First-principles data

Sc4Y3GdO12 [Pm, no. 6]
functional: HSE06 hybrid DFT
theoretical E_g: 6.30 eV

NiPt6Co2(010) surface [Fmmm, no. 69], 5.6 Å thick layer
functional: DFT (PBEsol)
magnetization M: 0.82 μ_B/atom

Ga2Ta4N(100) surface [Pbam, no. 55], 3.6 Å thick layer
functional: HSE12s
electronic density of states near the Fermi level (within about 0.2 eV): 0.888 states/eV per atom

V2TaNbO8 [Immm], neutral V vacancy, 36-atom cell
functional: v2-sregTM
electronic density of states near the Fermi level (within about 0.4 eV): 0.270 states/eV per atom
spin polarization around the Fermi energy: 95.43 %
total spin magnetic moment of the cell: 6.999 μ_B
maximum site-projected spin moment: 1.563 μ_B

VTiZrN3 [P3m1, no. 156], C_N defect (next to 3 V and 3 Zr), 8.33% C-doped
functional: r2SCAN meta-GGA
remark: doubtful: the cells may differ in a second way, such as a distortion that only some of them made, so their differences needn't come from the stated change
electronic density of states near the Fermi level (within about 0.4 eV): 0.473 states/eV per atom

PdTi2Si2 [C2/m, no. 12], neutral Si_Pd defect, 30-site supercell, all Δμ = 0 relative to the elemental phases
functional: r2SCAN+rVV10+SOC
remark: doubtful: it includes the strain energy of another functional's geometry
E_f: 1.25 eV

CsK2YI6 [R3]
functional: CAM-B3LYP
theoretical largest gap near E_F: 7.612 eV
theoretical gap between the highest occupied and lowest unoccupied levels: 7.612 eV

GaNi2Zr2Sb(110) surface [I-42d, no. 122], 10.5 Å thick layer
functional: HSE06 hybrid DFT
remark: doubtful: it includes the strain energy of another functional's geometry
γ_surf: 2.00 J m-2